[LAK on r²SCAN geometries] amorphous form of InGaZnO4, Zn atom (neighbours O at 1.88, 1.94 and 1.97 Å; nearest metal Zn at 2.95 Å; 2.09 Å from the defect) at an O vacancy (charge +1; the missing O was bonded to 1 In, 1 Ga and 1 Zn; nearest metals In at 1.9 Å, Zn at 2.1 Å, Ga at 2.3 Å, In at 3.0 Å and In at 3.4 Å) (remark: a learned potential made the glass; it may ionize in a larger cell; this form is never the stable one in HSE06): l = 0 component of the spin population in the atom's PAW augmentation sphere = 0.022 electrons, on-site p spin magnetisation within the PAW radius = 0.026 electrons, d contribution to the atomic spin moment inside the PAW sphere = 0.011 electrons